First-principles data

Within r²SCAN molecular dynamics, one impact of a neutral 25 eV Ar atom on initially clean Si(100)-p(2×2) buckled-dimer surface with F at a coverage of 8.5 × 10¹⁴ cm⁻² (perpendicular impact on a slab at 0 K, lateral offsets of 0.78 Å from F lying 1.4 Å above the uppermost host atom and 0.24 Å from Si lying 0.1 Å below it, depth positive below that atom) (remark: one trajectory, not a mean) is found to have a projectile kinetic energy at 1.2 fs of 25.01 eV, a projectile kinetic energy at 7.1 fs of 24.87 eV, a projectile kinetic energy at 13 fs of 23.33 eV, a projectile kinetic energy at 20.4 fs of 14.25 eV, a projectile kinetic energy at 29.6 fs of 8.65 eV and a projectile kinetic energy at 41.1 fs of 4.73 eV. Within r²SCAN molecular dynamics, one impact of a neutral 25 eV Ar atom on α-quartz SiO2(0001), geminal silanol density 9.7 nm⁻², loaded with 2.8 nm⁻² HCl (incident along the normal, on a line that passes 1.88 Å from Cl 2.1 Å above the top and 0.48 Å from H 0.6 Å above the top, slab at 0 K, depths below the host's highest atom, negative above it) (remark: the total energy wasn't well conserved; one trajectory, not a mean) is found to have a projectile kinetic energy at 1.2 fs of 25.01 eV, a projectile kinetic energy at 7.1 fs of 24.95 eV, a projectile kinetic energy at 13 fs of 24.57 eV, a projectile kinetic energy at 19 fs of 23.18 eV, a projectile kinetic energy at 25.1 fs of 21.00 eV and a projectile kinetic energy at 31.5 fs of 19.42 eV.